Computed values

r²SCAN gives Al-site Ru (site 1 of 2) in D022 tantalum trialuminide [I4/mmm] (1 of 27 replaced) a lattice constant a of 3.840 Å, a lattice constant c of 8.492 Å, a mean distance from the doped site to its 12 nearest neighbours of 2.787 Å and a change in volume per atom of 0.049 %.